When HfZrGeSiO8 (I-4, #82) is calculated with SevenNet-0 (machine-learned potential), the volume per atom is 10.3 Å³/atom.
When the tantalum niobium vanadium nitride TaNb3V2N6 (P3m1, #156) is calculated with PBE, the volume per atom is 10.2 Å³/atom.
We ran PBEsol on the magnesium rhenium hydride Mg3ReH7 (P63/mmc, #194) and found that its volume per atom is 9.6 Å³/atom.
We ran PBEsol on Sr2BN2Br (R-3m, #166) and found that its volume per atom is 21.2 Å³/atom.